DFT results

reaction HfCp2(NH)* + H* → HfCp(NH)* + CpH* on Hf/N-terminated HfN(100)
functional: rev-vdW-DF2
remark: the saddle is only one stage's, and another may be higher; the barrier may be far too high, as the path may not begin at the reactant's lowest pose; DFT didn't follow the whole path
Hf-C separation at the saddle point for the dissociating bond: 2.43 Å
d_TS(C-H), forming bond: 1.71 Å
TS imaginary mode frequency with a frozen slab (absolute value): 912 1/cm
net Bader charge on the adsorbate in the activated complex: -1.19 e
zero-point energy correction to the forward activation energy: -0.02 eV